r2SCAN+rVV10 run on free-standing (100) slab of polar orthorhombic (Pca21) ZrO₂ with 6 cation layers, polar axis c, 1×2 cell, bare, 2 In for Zr and 1 O vacancy per 51 Å² cell, dopants in the middle layers (remark: not checked against measurements; the doped film is only metastable) finished: ⟨ECoN⟩ of In = 5.5, average In bond length = 2.146 Å, average atoms-in-molecules (AIM) charge on indium = 1.96 e, closest In···In contact distance = 3.67 Å, closest In-to-O-vacancy distance = 2.18 Å, mean Δ(bond vector) far from dopants = 0.13 Å